Q: What does r2SCAN molecular dynamics give for one impact of a neutral 25 eV H atom on amorphous SiO2 with 1.4 free OH per nm² (incident along the normal, on a line that passes 0.34 Å from O 0.6 Å below the top and 1.46 Å from Si 1.2 Å below the top, slab at 0 K, at the moment of the greatest force on the projectile) (remark: the slab is thin for this impact; one trajectory, not a mean; a learned potential made the glass)?
A: The height of the topmost host atom minus that of the projectile is 0.24 Å.

Task: estimate the r2SCAN molecular dynamics result for one impact of a neutral 25 eV Ne atom on bare Si(100), with buckled dimers (p(2×2)) (incident along the normal, aimed at a point 0.1 Å from the highest Si atom, on a line that passes 0.10 Å from Si at the top and 1.82 Å from Si 1.4 Å below the top, slab at 0 K, at the moment of the greatest force on the projectile) (remark: the slab is thin for this impact; one trajectory, not a mean).
Answer: height of the topmost host atom minus that of the projectile -0.98 Å

Q: What does r2SCAN molecular dynamics give for one impact of a neutral 50 eV Ar atom on bare Si0.5Ge0.5(100), with buckled dimers (p(2×2)) (incident at 75° from the normal, on a line that passes 1.37 Å from Ge 1.4 Å below the top and 1.78 Å from Si 0.9 Å below the top, slab at 0 K, depths below the host's highest atom, negative above it) (remark: one trajectory, not a mean)?
A: The depth of the incident particle at 0.8 fs is -3.37 Å, the depth of the incident particle at 5 fs is -3.20 Å, the depth of the incident particle at 9.2 fs is -3.03 Å, the depth of the incident particle at 13.4 fs is -2.86 Å, the depth of the incident particle at 17.6 fs is -2.70 Å and the depth of the incident particle at 21.8 fs is -2.53 Å.

Task: estimate the r2SCAN molecular dynamics result for one impact of a neutral 25 eV F atom on fluorinated monoclinic HfO2(-111) with 18.3 × 10¹⁴ F atoms/cm² (incident along the normal, aimed at a point 0.1 Å from the highest Hf atom, on a line that passes 0.54 Å from F 1.8 Å above the top and 0.10 Å from Hf at the top, slab at 0 K, depths below the host's highest atom, negative above it) (remark: one trajectory, not a mean).
Answer: depth of the incident particle at 0.6 fs -4.54 Å, depth of the incident particle at 4.5 fs -3.91 Å, depth of the incident particle at 8.5 fs -3.28 Å, depth of the incident particle at 12.9 fs -2.66 Å, depth of the incident particle at 14.4 fs -2.50 Å and depth of the incident particle at 19.7 fs -2.14 Å